First-principles data

With AM05, we obtain for the orthorhombic CoB(0 0 1) surface (Pnma) (5.8 Å thick film) (remark: doubtful: it includes the strain energy of another functional's geometry) a surface energy of 3.59 J/m².
Calculations on a (100) slab of RhGe (approximately 9 Å thick, with Si on the outermost Ge sites) with PBE yield a work function of 4.87 eV.